DFT results

We ran GGA-PBEsol on 3C-SiC (space group #216) (+4.5% [111] uniaxial strain) and found that its longitudinal sound speed in the polycrystalline material is 11.73 km s⁻¹, its transverse acoustic velocity vT in polycrystalline form is 7.581 km s⁻¹ and its θD from elastic constants is 1123 K. Experimentally, unstrained SiC (3C, F-43m) has a Debye temperature of 1200 K. Experimentally, unstrained SiC (cubic, F-43m) has a longitudinal speed of sound of 11.2 km/s. Experimentally, unstrained SiC (phase not stated) has a transverse speed of sound of 7.43 km/s (ultrasonic).